formula	space group	theory	result
UNa3S4	P2/c, monoclinic	r2SCAN shifted to the HSE06 gap	refractive index n_a at 589 nm 2.24; refractive index for 589 nm light polarised parallel to the b-axis 2.37; refractive index n for 589 nm light polarised normal to (001) 2.42
CsTl2BiBr6	R3	r²SCAN	r²SCAN energy gap without spin-orbit interaction 3.39 eV
Au3LaTe3	R-3, rhombohedral	r2SCAN+rVV10	Au–Te nearest-neighbor distance 2.64 Å; La–Te nearest-neighbor distance 3.31 Å
Au2AgBa2	C2/m, monoclinic	r²SCAN	elastic stiffness constant C44 15.1 GPa; elastic stiffness constant C55 15.8 GPa; elastic stiffness constant C66 15.5 GPa; elastic stiffness constant C15 -5.7 GPa; elastic stiffness constant C25 -6.1 GPa; elastic stiffness constant C35 -7.5 GPa
Pr4N2Te3	Pnma, orthorhombic	r2SCAN+rVV10 shifted to the HSE06 gap	refractive index n_a at 589 nm 3.14; refractive index for 589 nm light polarised parallel to the b-axis 3.63; refractive index along the c axis at 589 nm 3.26
Ga3AgMg4	Pmma, orthorhombic	r²SCAN	maximum ρλ over the transport axes 12.4 ×10⁻¹⁶ Ω m²
Mn3PaO6	P1	HSE	size of the largest magnetic moment inside any manganese atomic sphere 4.22 Bohr magnetons
PdCeKSe3	P2_1/m, monoclinic	r2SCAN+rVV10	colour parameter L* 58; CIELAB a* 0.00; b* 3; chroma (C*_ab) 3